First-principles data

compound, system, theory, remark, result
carbon interstitial (C_i) in the vicinity of the SiO2–4H-SiC(11-20) interface, "in amorphous SiO2, 2.5 Å from interface 2, coordinated by 2 O and 1 Si in charge state +2 and by 2 O and 1 Si in charge state -2", HISS, one site in one model; one charge is only metastable; includes a wider rearrangement of the stack; its rebonding leaves an atom further out short of a bond; the defect moves or rebonds away from this site; not converged with the cell's size; the same calculation in HSE06 missed its lab check, "E_t − E_v (+2/+1), 4H-SiC -0.25 eV"
interstitial C near the interface of Al2O3 on 4H-SiC(0001), "3.6 Å into the 4H-SiC from interface 2, the C face, (000-1), of 4H-SiC against Al2O3, bonded to 1 C + 3 Si at charge +2, bonded to 1 C + 3 Si at charge -2", HISS, one site in one model; not converged with the cell's size; the same calculation in HSE06 missed its lab check, "E_t − E_v (+2/0), 4H-SiC 1.34 eV; E_t − E_v (0/-1), 4H-SiC 2.19 eV"